Calculated properties

orthorhombic magnesium niobium cobalt antimonide (MgNb<sub>2</sub>Co<sub>3</sub>Sb<sub>3</sub>) in Imm2 / r2SCAN meta-GGA / V/N 17 A^3/atom
cubic CsTlNi<sub>2</sub>Cr<sub>3</sub>O<sub>12</sub> in P2<sub>1</sub>3 / r2SCAN+U / heat of formation -1.7 eV/atom
ZnIn3As3Te in Cm / r2SCAN+rVV10 / theoretical smallest valence-to-conduction band separation at the same k-point 0.46 eV
orthorhombic rhenium ruthenium osmium boride (ReRuOsB<sub>6</sub>) in Pmn2<sub>1</sub> / r2SCAN meta-GGA / elastic shear modulus 220 GPa / Young modulus 535 GPa
rhombohedral Pt<sub>6</sub>AsTe<sub>3</sub> in R3m, spin-orbit: if heavy / the bands' velocities (r2SCAN, with PBEsol's spin-orbit correction) / plasma energy ħω_p calculated with r2SCAN, including any SOC shift 3.70 eV
cubic scandium silicide (Sc<sub>4</sub>Si<sub>3</sub>) in I-43d / r2SCAN meta-GGA / net spin moment 0.0 μB/atom
trigonal strontium magnesium zinc nitride (SrMgZnN<sub>2</sub>) in P3m1, gap: G0W0, wavelength: 193, period: 100, width: 30, height: 150 / r2SCAN with the gap of G₀W₀@r2SCAN, with independent particles / film refractive index at 193 nm 2.25 / thin-film extinction coefficient (k) at λ = 193 nm 1.19
tetragonal ordered Ge<sub>0.75</sub>Si<sub>0.25</sub> in I-42d, (114) facet / r2SCAN meta-GGA (remark: may be polar) / surface energy γ 1.3 J m⁻²
trigonal Ga<sub>7</sub>Hf<sub>8</sub>N<sub>8</sub>S<sub>2</sub>Cl<sub>4</sub> in P-3 / r2SCAN+rVV10 / ρ 7.52 g cm⁻³ / formation energy with respect to competing phases 80 meV/atom / cohesive energy (E<sub>coh</sub>) 5.83 eV/atom / Fermi-level density of states 0.12 per eV per atom
rhombohedral Eu<sub>2</sub>BN<sub>2</sub>Br in R-3m / r2SCAN meta-GGA / compression modulus 52 GPa
orthorhombic Ac<sub>3</sub>ThBi<sub>4</sub> intermetallic in Cmmm / linear response in r2SCAN / r2SCAN electron-phonon coupling strength 0.18
ErWB4 in Cmmm / r2SCAN meta-GGA (remark: 4f moments left out) / net spin moment 0.0 μB/atom
BaNiO2 in Cmcm, temperature: 300 / Boltzmann equation in r2SCAN+U / orientation-averaged phonon thermal conductivity at T = 300 K from r²SCAN+U Boltzmann transport calculations 5.90 W/mK / κ<sub>lat</sub> along the lowest-conductivity axis (T = 300 K, BTE, r²SCAN+U) 2.85 W/mK / lattice thermal conductivity anisotropy κ<sub>max</sub>/κ<sub>min</sub> at 300 K (r2SCAN+U, BTE) 4.20 / average frequency-normalised phonon broadening at 300 K from r2SCAN+U Boltzmann transport calculations 2.18 % / relative contribution of phonon coherences to the lattice thermal conductivity at 300 K (BTE, r2SCAN+U) 3.55 %
orthorhombic lead copper molybdenum oxide (PbCu<sub>2</sub>MoO<sub>6</sub>) in Pbca, temperature: 300 / r2SCAN+U / r2SCAN+U BTE 4ph share of heat-carrying phonon scattering at T = 300 K 15.4 % / phonon mean free path at 50% cumulative lattice thermal conductivity at 300 K (BTE, r2SCAN+U) 5.9 nm
Ge2SiAs in R-3 / r2SCAN+D4 / heat of formation 0.0 eV/atom
monoclinic NdSBr in P2<sub>1</sub>/c, temperature: 300 / Boltzmann equation in PET-OMat, on a structure that the potential relaxed and DFT didn't / coherence fraction κ<sub>C</sub>/κ<sub>L</sub> at 300 K (MLIP, BTE) 10.00 % / relative contribution of four-phonon processes to the scattering of heat-carrying modes at 300 K, from the Boltzmann transport equation with a machine-learned potential 8.0 % / phonon MFP at 50% of cumulative κ<sub>L</sub> at 300 K from the Boltzmann transport equation with an MLIP 6.5 nm / κ<sub>lat</sub> (a axis, 300 K, MLIP-BTE) 1.10 W/mK / κ<sub>ph</sub>,b (300 K, MLIP + BTE) 1.83 W/mK / lattice thermal conductivity along [001] at 300 K obtained by solving the BTE with MLIP force constants 1.64 W/mK